Simulation summary

1. RuAl alloyed with 1.5% Au occupying Ru sites: PBE glide-plane antiphase boundary energy γ$_{APB}$ 762 mJ/m², APB energy on the cross-slip plane 1020 mJ/m², solute-induced lattice strain Δa/a 0.124 %, site-exchange energy 3.15 eV
2. HfNF in R$\bar{3}$m: r2SCAN formation energy from the elements -2.8 eV atom⁻¹
3. SnSe, doped with 10^17 cm⁻³ Na, grown at 295 °C with anion share 1: VASP (PBEsol) (remark: an upper limit) log10 of the number of compensating elementary charges per cm³ 12
4. B solute in (001)-oriented Si (+1.5% strain) in contact with As at Δμ = −0.12 eV: our DFT code (r2SCAN) E$_{surf}$ 0.583 J m-2, threshold chemical potential for clearing -0.937 eV, average surface stress 1.98 N/m, distance in Δμ to the closest phase boundary 0.81 eV, E$_{seg}$ 0.217 eV
5. KYTe$_{2}$ in R$\bar{3}$m, start: r²SCAN: GW (G0W0@r2SCAN) computed band gap E$_{g}$ 2.6 eV
6. Ca2CdBr6 in R-3: HSE06 computed band gap E$_{g}$ 4.6 eV
7. AlAs:Zn (40% GaAs, [Zn] = 10^18.93 cm⁻³, growth temperature 750 °C, anion share 0.5): VASP (PBEsol with hybrid band edges) log10 p (cm^-3) 18.50, acceptor energy level 0.0657 eV, dopant chemical potential relative to saturation -0.0543 eV
8. Hg4SiO4 in I41/a, start: r²SCAN: G0W0@r2SCAN minimum direct G0W0 band gap (r2SCAN starting point) 2.32 eV, energy difference between the lowest direct and fundamental quasiparticle gaps (G₀W₀, r²SCAN starting point) 0.00 eV